Computed values

Task: estimate the GGA-PBEsol result for Ag5CuSn2 (Pm, No. 6) (uniaxial strain ∥ [001]: +1%).
Answer: cell volume per atom 17.5 Å3/atom

Q: What does GGA-PBE give for Co2RuNi (Cmmm, No. 65)?
A: The cell volume per atom is 11.8 Å3/atom.

Task: estimate the rSCAN result for Co2Ni (P-3m1).
Answer: calculated band gap 0.00 eV

Task: estimate the RPBE result for Ta6PtPd (P4/mmm).
Answer: mean density of states in a window of roughly ±0.2 eV centred on E_F 0.957 states/eV per atom

Q: What does r²SCAN give for KScSn2O6 (Amm2)?
A: The conduction-band effective mass is 0.26 mₑ.

Task: estimate the LAK result for YHf2Zr (P-6m2) (at 1 GPa).
Answer: calculated band gap 0.00 eV

Q: What does PBE+D3(BJ) give for Sn2PtS5Se (Cm)?
A: The cell volume per atom is 21.5 Å3/atom.

Q: What does GGA-PBEsol give for LaBa2TaO6 (C2/m)?
A: The formation enthalpy is -3.18 eV atom⁻¹.

Task: estimate the GGA-PBE result for AlInGaN3 (I4mm).
Answer: formation enthalpy -0.17 eV atom⁻¹

Q: What does PET-OMAD-S (machine-learned potential) give for TiTa (Pm-3m, No. 221)?
A: The cell volume per atom is 16.9 Å3/atom.

Q: What does DFT-LDA give for a sheet of GeSe (+0.5% biaxial strain in its plane)?
A: The electron affinity χ is 3.62 eV.

Q: What does GGA-PBEsol give for titanium(III) oxyfluoride (R-3m, No. 166) (under biaxial strain of -1% in the (0001) plane)?
A: The relative change in the (0001) interplanar spacing is 1.669 %.

Q: What does PET-OMAD-S (machine-learned potential) give for InAlN2 (P3m1, No. 156) (remark: without LO-TO splitting)?
A: The highest Γ-point phonon frequency is 702 cm-1.

Q: What does optB86b-vdW give for Zr3Mo3C2N4 (P3m1, No. 156)?
A: The formation enthalpy is -0.79 eV atom⁻¹.

Q: What does PET-OMat-S (machine-learned potential) give for YGaN2 (P3m1, No. 156) (under biaxial strain of -2.4% in the (0001) plane)?
A: The E_strain is 9.522 meV/atom and the avg. in-plane stress (+ = tension) is -4.361 GPa.

Experimentally, unstrained NiAl (CsCl structure, Pm-3m) has a band gap of 0 eV (metallic, no gap).
Task: estimate the GGA-PBEsol result for B2 nickel monoaluminide (under biaxial strain of +0.8% in the (110) plane).
Answer: calculated band gap 0.00 eV

Task: estimate the GGA-PBE result for Al4C2Ge (R3m, No. 160).
Answer: crystallographic density D_x 3.303 g/cm³, mean nearest-neighbour distance 2.135 Å, lattice constant a 3.226 Å, unit-cell edge length c 34.23 Å and mean distance d_avg of the 4 nearest atoms from the Ge site 2.952 Å

When NbN (phase not stated) is measured, the formation enthalpy is -236.4 kJ/mol (298.15 K).
Task: estimate the GGA-PBE result for niobium(III) nitride (I4_1md, No. 109).
Answer: formation enthalpy -1.14 eV atom⁻¹

Q: What does r²SCAN give for Cd2GeSiO6 (R3, No. 146) (uniaxial strain ∥ [0001]: +1.6%) (remark: without LO-TO splitting)?
A: The highest Γ-point phonon frequency is 738 cm-1.

Task: estimate the r²SCAN result for In4Se3S (P-3m1, No. 164) (ordering with P-3m1 symmetry, 17% of pairs unlike) (remark: doubtful: it includes the strain energy of another functional's geometry).
Answer: energy relative to the P3m1 ordering 0.025 meV/atom

Q: What does AM05 give for GeSi3O8 (P3, No. 143) (under biaxial strain of +1.2% in the (0001) plane)?
A: The cell volume per atom is 16.1 Å3/atom.

In experiments on TaSi2 (hexagonal, P6222), the formation enthalpy is -119.2 kJ/mol.
Task: estimate the GGA-PBE result for tantalum disilicide (P6/mmm, No. 191) (remark: doubtful: it includes the strain energy of another functional's geometry).
Answer: formation enthalpy 0.03 eV atom⁻¹

Task: estimate the GGA-PBE result for Mn2CuAuIn8 (P422).
Answer: formation enthalpy 0.00 eV atom⁻¹

Task: estimate the SevenNet-l3i5 (machine-learned potential) result for Sn6SiO8 (P6_3mc, No. 186) (under biaxial strain of -0.8% in the (0001) plane).
Answer: E_strain 0.533 meV/atom and avg. in-plane stress (+ = tension) -0.580 GPa

Task: estimate the PET-OMat-S (machine-learned potential) result for HgZnS2 (P3m1, No. 156).
Answer: bulk elastic modulus 58 GPa

Task: estimate the GGA-PBE result for Mg2SnSiO6 (R3) (-1.5% biaxial strain in the (0001) plane).
Answer: E_strain 6.647 meV/atom and avg. in-plane stress (+ = tension) -6.678 GPa

Task: estimate the PW91 result for fluorite-type cobalt disilicide (Fm-3m, No. 225) (under biaxial strain of +1.2% in the (001) plane).
Answer: mean density of states in a window of roughly ±0.2 eV centred on E_F 0.355 states/eV per atom, average Fermi velocity 7.247 10⁵ m/s and E_strain 2.046 meV/atom

Q: What does GFN1-xTB (tight binding) give for W3VS8 (Pmm2, No. 25)?
A: The mean density of states in a window of roughly ±0.4 eV centred on E_F is 0.384 states/eV per atom, the arithmetic mean of the Voigt and Reuss shear moduli is 29.09 GPa, the E_Hill is 74.28 GPa and the Poisson's ratio (Hill) is 0.277.

Task: estimate the PET-OMat-S (machine-learned potential) result for B5Sb3As2 (Imm2, No. 44).
Answer: cell volume per atom 16.6 Å3/atom

Task: estimate the GGA-PBEsol result for Si5CGe4 (R3m) (+3% uniaxial strain along [1-100], other dimensions held).
Answer: mean density of states in a window of roughly ±0.2 eV centred on E_F 0.072 states/eV per atom, E_strain 7.578 meV/atom and uniaxial stress σ (positive in tension) 4.089 GPa

In experiments on La2O3 (P-3m1), the Debye temperature is 433 K.
Q: What does GGA-PBEsol give for hexagonal lanthanum sesquioxide?
A: The c33 is 133.9 GPa, the c44 is 64.78 GPa, the Poisson's ratio (Hill) is 0.341, the polycrystalline longitudinal elastic wave velocity v_l is 5.190 km/s, the aggregate shear-wave velocity V_S is 2.549 km/s and the Θ_D (elastic) is 338.6 K.

Q: What does GGA-PBE give for Y2Al3BN6 (P3m1, No. 156) (keeping the Sc2Al3BN6 lattice)?
A: The conduction-band effective mass is 0.30 mₑ.